Simulation summary

gaseous Ru(MeCp)H, name: hydrido(methylcyclopentadienyl)ruthenium | binary-encounter-Bethe (BEB) theory on G0W0 levels//ωB97X-D3(BJ) (remark: not checked against measurements) | peak total electron-impact ionization cross section: 23.1 Å² | electron energy at the peak of the ionization cross section: 70 eV
gaseous Mo(NtBu)2Me, name: bis(tert-butylimido)(methyl)molybdenum | binary-encounter-Bethe (BEB) theory on G0W0 levels//ωB97X-D3(BJ) (remark: not checked against measurements) | peak total electron-impact ionization cross section: 37.8 Å² | electron energy at the peak of the ionization cross section: 72 eV
gaseous TaMe4, name: tetramethyltantalum | binary-encounter-Bethe (BEB) theory on G0W0 levels//ωB97X-D3(BJ) (remark: not checked against measurements; a structure keeps a stray imaginary mode) | peak total electron-impact ionization cross section: 20.1 Å² | electron energy at the peak of the ionization cross section: 66 eV
gaseous Ni(allyl)2, name: bis(allyl)nickel | binary-encounter-Bethe (BEB) theory on G0W0 levels//ωB97X-D3(BJ) (remark: not checked against measurements) | peak total electron-impact ionization cross section: 21.3 Å² | electron energy at the peak of the ionization cross section: 77 eV
gaseous SiCl2(NCO), name: dichloro(isocyanato)silicon | binary-encounter-Bethe (BEB) theory on G0W0 levels//ωB97X-D3(BJ) (remark: this method missed its lab check) | peak total electron-impact ionization cross section: 13.8 Å²
gaseous GaH3(OH2), name: aquatrihydridogallium | binary-encounter-Bethe (BEB) theory on G0W0 levels//ωB97X-D3(BJ) (remark: this method missed its lab check) | peak total electron-impact ionization cross section: 7.05 Å²
gaseous Ga(SiCl3)Cl2, name: dichloro(trichlorosilyl)gallium | binary-encounter-Bethe (BEB) theory on G0W0 levels//ωB97X-D3(BJ) (remark: this method missed its lab check) | peak total electron-impact ionization cross section: 21.7 Å²
gaseous CuCp(SMe2), name: (cyclopentadienyl)(dimethyl sulfide)copper | binary-encounter-Bethe (BEB) theory on G0W0 levels//ωB97X-D3(BJ) (remark: not checked against measurements) | peak total electron-impact ionization cross section: 26.1 Å² | electron energy at the peak of the ionization cross section: 80 eV
gaseous PI3, name: phosphorus triiodide | binary-encounter-Bethe (BEB) theory on G0W0 levels//ωB97X-D3(BJ) (remark: this method missed its lab check) | peak total electron-impact ionization cross section: 20.7 Å²
gaseous BBr2I, name: dibromoiodoborane | binary-encounter-Bethe (BEB) theory on G0W0 levels//ωB97X-D3(BJ) (remark: this method missed its lab check) | peak total electron-impact ionization cross section: 15.6 Å²
gaseous SnH2Br, name: bromodihydridotin | binary-encounter-Bethe (BEB) theory on Hartree-Fock orbitals with an ωB97M-V threshold (remark: this method missed its lab check) | peak total electron-impact ionization cross section: 9.13 Å²
gaseous SiH(NEt2)2, name: bis(diethylamido)hydridosilicon | binary-encounter-Bethe (BEB) theory on Hartree-Fock orbitals with an ωB97M-V threshold (remark: this method missed its lab check) | peak total electron-impact ionization cross section: 29.0 Å²
gaseous Si(O)H(OH), name: hydrido(hydroxo)oxosilicon | binary-encounter-Bethe (BEB) theory on Hartree-Fock orbitals with an ωB97M-V threshold (remark: this method missed its lab check) | peak total electron-impact ionization cross section: 6.35 Å²
gaseous TiF4(OMe2), name: (dimethyl ether)tetrafluorotitanium | binary-encounter-Bethe (BEB) theory on G0W0 levels//ωB97X-D3(BJ) (remark: not checked against measurements) | peak total electron-impact ionization cross section: 15.2 Å² | electron energy at the peak of the ionization cross section: 102 eV
gaseous V(CF3)Cl3, name: trichloro(trifluoromethyl)vanadium | binary-encounter-Bethe (BEB) theory on G0W0 levels//ωB97X-D3(BJ) (remark: not checked against measurements) | peak total electron-impact ionization cross section: 17.8 Å² | electron energy at the peak of the ionization cross section: 86 eV
gaseous BMe(OH2), name: aqua(methyl)boron | binary-encounter-Bethe (BEB) theory on Hartree-Fock orbitals with an ωB97M-V threshold (remark: this method missed its lab check) | peak total electron-impact ionization cross section: 7.37 Å²
gaseous ZrCl3(OSiMe3), name: trichloro(trimethylsiloxo)zirconium | binary-encounter-Bethe (BEB) theory on G0W0 levels//ωB97X-D3(BJ) (remark: not checked against measurements) | peak total electron-impact ionization cross section: 28.2 Å² | electron energy at the peak of the ionization cross section: 72 eV
gaseous borazine | binary-encounter-Bethe (BEB) theory on Hartree-Fock orbitals with an ωB97M-V threshold (remark: this method missed its lab check) | peak total electron-impact ionization cross section: 12.1 Å²
gaseous BCl2(OSiMe3), name: dichloro(trimethylsiloxy)borane | binary-encounter-Bethe (BEB) theory on G0W0 levels//ωB97X-D3(BJ) (remark: this method missed its lab check) | peak total electron-impact ionization cross section: 22.2 Å²
gaseous AlH3(py), name: trihydrido(pyridine)aluminium | binary-encounter-Bethe (BEB) theory on G0W0 levels//ωB97X-D3(BJ) (remark: this method missed its lab check) | peak total electron-impact ionization cross section: 17.2 Å²
gaseous ZnH(NH2), name: amidohydridozinc | binary-encounter-Bethe (BEB) theory on G0W0 levels//ωB97X-D3(BJ) (remark: this method missed its lab check) | peak total electron-impact ionization cross section: 6.30 Å²
gaseous As(OH)(OiPr)2, name: hydroxydiisopropoxyarsine | binary-encounter-Bethe (BEB) theory on G0W0 levels//ωB97X-D3(BJ) (remark: this method missed its lab check) | peak total electron-impact ionization cross section: 26.2 Å²
gaseous HfCl3(OtBu), name: (tert-butoxo)trichlorohafnium | binary-encounter-Bethe (BEB) theory on G0W0 levels//ωB97X-D3(BJ) (remark: not checked against measurements) | peak total electron-impact ionization cross section: 26.8 Å² | electron energy at the peak of the ionization cross section: 73 eV
gaseous Al(NMe2)3, name: tris(dimethylamido)aluminium | binary-encounter-Bethe (BEB) theory on Hartree-Fock orbitals with an ωB97M-V threshold (remark: this method missed its lab check) | peak total electron-impact ionization cross section: 26.4 Å²